r2SCAN predicts that the (112) facet of Ga2RhNiLa (P4/nmm) (remark: on (112), next to La and Rh) has an energy of CH4's fragments side by side in r2SCAN of 0.07 eV.
r2SCAN predicts that the (111) facet of ZnCu4Th (F-43m) (remark: on the Zn side of (111), C next to Th, H to Cu, Th and Zn) has an energy of CH4's fragments side by side in r2SCAN of 0.49 eV.
r2SCAN gives the (001) surface of ScCo2Si2 (I4/mmm) (remark: on the Sc side of (001), C next to Sc, H to Sc and Si) an energy of CH4's fragments side by side in r2SCAN of 0.49 eV.
r2SCAN predicts that the (131) facet of NiLaSi2 (Cmcm) (remark: on (131), C next to La and Ni, H to La, Ni and Si) has an energy of CH4's fragments side by side in r2SCAN of 0.09 eV.
r2SCAN predicts that the (111) surface of Y2NiIr (Fm-3m) (remark: on (111), next to Ni and Y) has an energy of CH4's fragments side by side in r2SCAN of -0.45 eV.
r2SCAN gives the (010) facet of Ir2ThAs (Cmcm) (remark: on the Th side of (010), C next to Th, H to Ir) an energy of CH4's fragments side by side in r2SCAN of -0.18 eV.
r2SCAN predicts that the (111) facet of ZrSr6O8 (Fm-3m) (remark: on (111), C next to Sr, H to O) has an energy of CH4's fragments side by side in r2SCAN of -0.30 eV.
r2SCAN predicts that the (101) facet of Sn2NiY3 (Pnma) (remark: on (101), C next to Y, H to Ni and Y) has an energy of CH4's fragments side by side in r2SCAN of -1.26 eV.
r2SCAN predicts that the (001) facet of Ac2BaO4 (Pnma) (remark: on (001), C next to Ac and Ba, H to O) has an energy of CH4's fragments side by side in r2SCAN of 0.82 eV.
r2SCAN gives the (11-20) facet of AlBeSm3O7 (P6_3) (remark: on (11−20), C next to Sm, H to O) an energy of CH4's fragments side by side in r2SCAN of 0.51 eV.
r2SCAN gives the (001) facet of CoSmGe2 (Immm) (remark: on (001), C next to Sm, H to Ge and Sm) an energy of CH4's fragments side by side in r2SCAN of 0.18 eV.
r2SCAN gives the (110) facet of Ni3Pr3Sb4 (I-43d) (remark: on (110), next to Ni and Pr) an energy of CH4's fragments side by side in r2SCAN of 0.31 eV.
r2SCAN gives the (110) facet of Hf31CaC16N16 (Cm) (remark: on the CaHf7C3N5 side of (110), C next to Hf, H to C) an energy of CH4's fragments side by side in r2SCAN of 0.14 eV.
r2SCAN predicts that the (0001) surface of Sc15Hf7Al13C28 (R3) (remark: on the HfAl6 side of (0001), C next to Hf, H to C) has an energy of CH4's fragments side by side in r2SCAN of -0.28 eV.
r2SCAN predicts that the (001) facet of Bi3CoMg4Na4 (C2/m) (remark: on (001), C next to Co, H to Co, Mg and Na) has an energy of CH4's fragments side by side in r2SCAN of -0.68 eV.
r2SCAN gives the (041) facet of Rh5Ge3 (Pbam) (remark: on (041), nearest to Rh) an energy of CH4's fragments side by side in r2SCAN of -0.13 eV.